Simulation summary

Formula & System & Method & Remark & Result \\
\hline
wz-AlN with a cation-site La concentration of 16.7% & (0001) film at -1% biaxial strain, one quasi-random Al40La8N48 cell, single domain & DFT-r2SCAN & the same calculation in r2SCAN+rVV10 missed its lab check & piezoelectric constant d33,f of a clamped film (along its normal) 2.99 pm/V \\
electron-impact dissociative attachment of GeBrI gas forming GeI and Br⁻ & - & B2GP-PLYP-D3(BJ)//ωB97X-D3(BJ) & not checked against measurements & thermochemical threshold energy at 0 K 0.13 eV \\
amorphous InGaZnO_x (In/Ga/Zn molar ratio 1/3/2) & O atom (bonded to 2 Ga and 1 Zn at 1.84 to 1.97 Å), defect-free, quenched sample 2 & LAK on r2SCAN geometries & such values missed their lab check; a learned potential made the glass & quadrupole coupling C_Q of ¹⁷O 5.30 MHz \\
amorphous InGaZnO$_4$ quenched at 270 K/ps & 96 O atoms, defect-free, quenched sample 7 & LAK on r2SCAN geometries & such values missed their lab check; a learned potential made the glass & mean size of the quadrupole coupling C_Q of ¹⁷O (over all) 3.52 MHz; mean size of the quadrupole coupling C_Q of ¹⁷O (over the 46 bonded to 3 metals) 4.61 MHz; mean size of the quadrupole coupling C_Q of ¹⁷O (over the 48 bonded to 4 metals) 2.54 MHz \\